First-principles data

## SrNdInO4 (I4mm)
r2SCAN results
density: 6.50 g cm⁻³
decomposition energy ΔE$_{d}$ (compound minus competing phases): 126 meV/atom

## hexagonal FeInO$_{3}$ (No. 194)
r2SCAN results
density: 6.19 g cm⁻³
decomposition energy ΔE$_{d}$ (compound minus competing phases): 13 meV/atom
cohesive energy (E$_{coh}$): 4.86 eV per atom

## Li$_{3}$Ga$_{2}$ (No. 166)
r2SCAN results
density: 3.57 g cm⁻³
decomposition energy ΔE$_{d}$ (compound minus competing phases): -3 meV/atom
cohesive energy (E$_{coh}$): 2.44 eV per atom
DOS at the Fermi level: 0.18 per eV per atom

## NbNi$_{2}$Al$_{5}$ (No. 139)
r2SCAN+rVV10 results
density: 5.22 g cm⁻³
decomposition energy ΔE$_{d}$ (compound minus competing phases): 26 meV/atom
cohesive energy (E$_{coh}$): 4.96 eV per atom
DOS at the Fermi level: 0.28 per eV per atom

## DyAsTe (Pnma)
vdW-DF-cx results
density: 8.29 g cm⁻³
decomposition energy ΔE$_{d}$ (compound minus competing phases): -95 meV/atom

## MgZn$_{2}$BeO$_{4}$ (No. 121)
r2SCAN results
density: 4.58 g cm⁻³
decomposition energy ΔE$_{d}$ (compound minus competing phases): 76 meV/atom
cohesive energy (E$_{coh}$): 4.71 eV per atom

## MgCd (No. 51)
r2SCAN+rVV10 results
density: 5.54 g cm⁻³
decomposition energy ΔE$_{d}$ (compound minus competing phases): -20 meV/atom
cohesive energy (E$_{coh}$): 1.67 eV per atom
DOS at the Fermi level: 0.26 per eV per atom

## HoFeO3 (Pnma)
r2SCAN results
density: 8.06 g cm⁻³
decomposition energy ΔE$_{d}$ (compound minus competing phases): -4 meV/atom
expt.: density = 7.96 g/cm³ (orthorhombic perovskite)

## AgV$_{3}$O$_{8}$ (No. 11)
r2SCAN+D4 results
density: 4.40 g cm⁻³
decomposition energy ΔE$_{d}$ (compound minus competing phases): -6 meV/atom

## W$_{2}$AlB$_{2}$ (No. 65)
r2SCAN results
density: 12.48 g cm⁻³
cohesive energy (E$_{coh}$): 6.68 eV per atom
DOS at the Fermi level: 0.31 per eV per atom

## Ca$_{2}$AlCrO$_{5}$ (No. 46)
r2SCAN+U results
density: 3.75 g cm⁻³
decomposition energy ΔE$_{d}$ (compound minus competing phases): 2 meV/atom

## Ti$_{5}$Ru$_{3}$ (No. 123)
r2SCAN results
density: 7.48 g cm⁻³
decomposition energy ΔE$_{d}$ (compound minus competing phases): 28 meV/atom
cohesive energy (E$_{coh}$): 5.91 eV per atom
DOS at the Fermi level: 0.75 per eV per atom

## Ca$_{3}$Pd$_{2}$Ga$_{2}$ (No. 57)
PBEsol results
density: 5.09 g cm⁻³
decomposition energy ΔE$_{d}$ (compound minus competing phases): -23 meV/atom
DOS at the Fermi level: 0.46 per eV per atom

## GaNb$_{3}$O$_{9}$ (No. 26)
r2SCAN results
density: 5.21 g cm⁻³
decomposition energy ΔE$_{d}$ (compound minus competing phases): 90 meV/atom
cohesive energy (E$_{coh}$): 6.32 eV per atom

## TlLaSe$_{2}$ (No. 166)
r2SCAN+rVV10 results
density: 6.57 g cm⁻³
decomposition energy ΔE$_{d}$ (compound minus competing phases): -4 meV/atom
cohesive energy (E$_{coh}$): 4.64 eV per atom

## La$_{2}$C (No. 123), without spin polarization
rev-vdW-DF2 results
density: 6.24 g cm⁻³
DOS at the Fermi level: 0.871 per eV per atom